Calculated properties

ωB97X-D3(BJ) gives the gas-phase ligand exchange ScCp2Cl + AlCl3 → ScCpCl2 + AlCpCl2 a reacting Sc-C bond length in reactant 1 of 2.44 Å, a Mayer bond order in reactant 1 of the Sc–C bond involved in the reaction of 1.82, a Hirshfeld stockholder charge of the first reactant's scandium atom of 0.44 e, an Al–Cl bond length (reacting bond, second reactant) of 2.07 Å, a second-reactant Mayer bond order for the Al–Cl bond that undergoes reaction of 1.27 and an Al Hirshfeld charge (reactant 2) of 0.54 e.
r2SCAN+rVV10 predicts that a parallel heterobilayer of CdCl2 on ZrSe2 with AbC BcA stacking (sites labeled bottom to top, uppercase for anions and lowercase for cations, strained to the same lattice parameter) (remark: not checked against measurements) has a VBM at Γ relative to the vacuum level above of -5.984 eV, a VBM weight on layer 1 from the bottom of 100 %, a VBM weight on layer 2 from the bottom of 0.00 %, an E_CBM(M) − E_vac (top side) of -5.130 eV, a projected weight of the lowest-energy conduction band state on layer 1 from the bottom of 100 % and a projected weight of the lowest-energy conduction band state on layer 2 from the bottom of 0.00 %.
r2SCAN meta-GGA gives an O atom (bonded to 3 Ga; 2.75 Å from the defect) (the lower in coupling of 2 such) at an O vacancy with one H 3.2 Å away (charge -1; as H on metal; the missing O was bonded to 3 Ga; the metals nearest to the vacant site are Ga at 1.6 Å, In at 1.8 Å, Ga at 2.1 Å, Ga at 3.1 Å and Ga at 3.4 Å) in amorphous In-Ga-O with In:Ga = 1:5 (remark: such values missed their lab check; a learned potential made the glass; metals trap two of the electrons, and in HSE06 such forms are almost never as stable as charge +1) a ¹⁷O QCC (C_Q) of 4.76 MHz and an electric-field-gradient (EFG) asymmetry η of 0.53.
LDA on r2SCAN+rVV10 geometries predicts that a free-standing HfO2 slab (parent phase: antipolar orthorhombic Pbca, orientation: (201), cation layers: 8) (indexed with a = 10.0 Å, b = 5.2 Å, c = 5.0 Å, coverage of 3 H2O per 74 Å² on each surface) (remark: not checked against measurements; sensitive to the arrangement of H) has a magnitude of the vacuum-level step across the film of 0.39 eV.
RPBE//rev-vdW-DF2 gives the reaction Rh(CH2CHCH2)(CO)2* → Rh(CH2CHCH2)(CO)* + CO* on Si-terminated MnP-type RhSi(011) (axes b < a < c) precovered with 7.6 I per nm² (slab area 1.58 × 10⁻¹⁴ cm² per cell) (remark: it binds differently on the clean surface; the clean surface's value is doubtful) a TS energy shift, covered minus clean surface, gas-referenced of 2.15 eV.
ωB97M-V/C-PCM//B3LYP-D4 gives rupture of the Si–N linkage of Si(CH3)(NH2)2-NHSiH3 (a molecular model of SiCN) on attack by HF together with HCl in water (3 extra explicit H2O, [preassociated etchant] = 1 M, associative alternative to the lowest-energy path found) (remark: this method missed its lab check; ωB97M-V's Si-N barriers are far below those from measured etch rates) a ΔG‡(25 °C, largest rise from reactants or any earlier minimum) of 56.2 kJ/mol.
LDA on r2SCAN+rVV10 geometries gives ferroelectric t-PbZr0.5Ti0.5O3(001) (P4mm) between (001)-oriented gold plates with no voltage across them (16 cation planes thick, ending in (Zr,Ti)O2 below and PbO above, ordered alloy, fcc Au strained to fit the film, abrupt single-domain model, polarized away from the top interface) (remark: not checked against measurements; sensitive to the k-mesh) a through-thickness electric field in the film (positive along P, negative against it) of -4.9 MV/cm.
TASK gives N-decorated O vacancy near the interface of amorphous HfO2 on amorphous In3GaZn2O8 (0.5 angstroms inside the In3GaZn2O8 (amorphous) from interface 1) (remark: one site in one model; the glass itself may hold the carrier; the passivant doesn't stay bonded at the defect; includes a wider rearrangement of the stack; the same calculation in HSE06 missed its lab check) a trap energy E_T − E_V for the +5/0 transition, with respect to the a-In3GaZn2O8 valence band of 0.70 eV.
HSE06 on r2SCAN geometries gives an O atom (bonded to 3 Zn at 1.84 to 1.87 Å) in amorphous Ga-Zn oxide (Ga:Zn = 1:2) (defect-free, quenched sample 3) (remark: such values missed their lab check; a learned potential made the glass) a ¹⁷O QCC (C_Q) of 5.07 MHz.
r2SCAN+rVV10 gives a shorted capacitor of wurtzite GaN (0001) between V(110) electrodes (8 cation planes thick, bcc V strained to fit the film, single domain) (remark: this method missed its lab check; an interface reacted; a band edge is near the Fermi level in r2SCAN+rVV10, so carriers may spill into the film; includes any change in the interface's bonding) a Δφ_Bn on switching P from pointing toward the electrode to pointing away from it of -1.18 eV and an eff. screening length of -0.037 Å.
ωB97X-D3(BJ) gives gaseous Ni(OH)(dmap) (name: (1-dimethylamino-2-propoxo)(hydroxo)nickel) a Hirshfeld charge of the nickel atom of 0.36 e, a Hirshfeld (stockholder) charge of coordinated OH of -0.30 e, a Hirshfeld charge on the 1-dimethylamino-2-propoxo ligand of -0.05 e, a Hirshfeld spin on Ni of 1.64, an integrated spin density on the OH ligand (Hirshfeld partitioning) of 0.12 and a Hirshfeld spin population on the 1-dimethylamino-2-propoxo ligand of 0.25.
r2SCAN meta-GGA gives an O atom (bonded to 3 Ga; 3.32 Å from the defect) at an O vacancy with one H 3.0 Å away (charge -1; as H on metal; the missing O was bonded to 3 Ga; the metals nearest to the vacant site are Ga at 1.5 Å, Ga at 1.8 Å, Ga at 2.3 Å, Ga at 3.2 Å and Ga at 3.5 Å) in non-crystalline Ga2O3 (remark: not checked against measurements; a learned potential made the glass; metals trap two of the electrons; without the cell's charged background, about 0.2 eV higher per unit of positive charge; with the core hole its sign may differ) an initial-state chemical shift of the O 1s binding energy from its mean in the defect-free film of 0.56 eV and an initial-state O 1s core-level shift (CLS) from the same atom's binding energy in the pristine structure of 0.30 eV.